| formula | system | method | remark | ΔEB(Hf 4f7/2) relative to Hf with 4 N nearest neighbors in gas-phase Hf(NEtMe)4 [eV] | initial-state part of the Hf 4f7/2 shift (relative to Hf bonded to 4 N in gaseous Hf(NEtMe)4) [eV] | final-state (screening) part of the Hf 4f7/2 shift (relative to Hf bonded to 4 N in gaseous Hf(NEtMe)4) [eV] |
|---|---|---|---|---|---|---|
| hydroxylated monoclinic HfO2(-111), with 2.3 terminal OH and 2.3 bridging OH per nm² | Hf atom (in C9H24HfN3O3; bonded to 3 N, and to 2 O of the surface) of the adsorbed product of the step O-Hf(NEtMe)3* + O3 → O-Hf(NEtMe)2(NMeCHMe-OOOH)* (earlier: Hf(NEtMe)4 binds at O-H and loses NEtMe as HNEtMe), coverage 0.76 per nm² | r2SCAN ΔSCF on r2SCAN+rVV10 geometries | not checked against measurements; the product may have lower forms; less sure for a transition metal in a compound | 0.69 | 1.52 | -0.83 |